First-principles data

Q: What does r²SCAN molecular dynamics give for the As PKA in aluminium arsenide (AlAs) (F-43m) (bonded to 4 Al, 144-atom cell at 0 K, kicked along [0.32 -0.48 1], 26° from pointing at a bonded neighbour, on a line that passes 1.1 Å from the Al atom 2.2 Å ahead)?
A: The maximum PKA displacement at a recoil energy of 18.8 eV is 4.10 Å and the maximum PKA displacement at a recoil energy of 20.6 eV is 4.47 Å.

Q: What does r²SCAN molecular dynamics give for the W PKA in tungsten(IV) sulfide (WS2) (2H polytype, bonded to 6 S, 150-atom cell at 0 K, at r2SCAN+rVV10's lattice, kicked about 3° off [10-10], 65° from pointing at a bonded neighbour, on a line that passes 1.4 Å from the W atom 2.8 Å ahead)?
A: The maximum PKA displacement at a recoil energy of 88.7 eV is 5.05 Å and the maximum PKA displacement at a recoil energy of 106 eV is 6.09 Å.

Task: estimate the r²SCAN molecular dynamics result for the Te PKA in diantimony tritelluride (Sb2Te3) (tetradymite structure, bonded to 3 Sb, 140-atom cell at 0 K, at r2SCAN+rVV10's lattice, kicked along [0.68 -1 0.32 0.05], 28° from pointing at a bonded neighbour, on a line that passes 1.2 Å from the Te atom 4.1 Å ahead).
Answer: maximum PKA displacement at a recoil energy of 6.91 eV 1.89 Å, maximum PKA displacement at a recoil energy of 9.95 eV 2.87 Å, maximum PKA displacement at a recoil energy of 11.9 eV 3.32 Å, maximum PKA displacement at a recoil energy of 14.3 eV 3.65 Å, maximum PKA displacement at a recoil energy of 17.2 eV 4.06 Å and maximum PKA displacement at a recoil energy of 18.8 eV 4.57 Å

Task: estimate the r²SCAN molecular dynamics result for the Al PKA in aluminium nitride (AlN) (P6_3mc) (wurtzite structure, bonded to 4 N, 192-atom cell at 0 K, kicked along [-0.52 1 -0.48 0.13], 41° from pointing at a bonded neighbour, on a line that passes 0.4 Å from the Al atom 3.1 Å ahead).
Answer: maximum PKA displacement at a recoil energy of 11.9 eV 1.72 Å, maximum PKA displacement at a recoil energy of 14.3 eV 1.91 Å, maximum PKA displacement at a recoil energy of 17.2 eV 2.08 Å, maximum PKA displacement at a recoil energy of 20.6 eV 2.23 Å, maximum PKA displacement at a recoil energy of 24.8 eV 2.36 Å and maximum PKA displacement at a recoil energy of 29.7 eV 2.50 Å

Task: estimate the r²SCAN molecular dynamics result for a recoiling As atom in InGaAs2 (CuAu-ordered zinc blende structure, bonded to 2 Ga and 2 In, 144-atom cell at 0 K, kicked about 3° off [-1-1-1], 2° from pointing at a bonded neighbour, on a line that passes 0.1 Å from the In atom 2.6 Å ahead).
Answer: maximum PKA displacement at a recoil energy of 6.91 eV 0.90 Å, maximum PKA displacement at a recoil energy of 8.29 eV 0.97 Å, maximum PKA displacement at a recoil energy of 9.95 eV 1.01 Å, maximum PKA displacement at a recoil energy of 10.9 eV 1.11 Å and maximum PKA displacement at a recoil energy of 11.9 eV 1.22 Å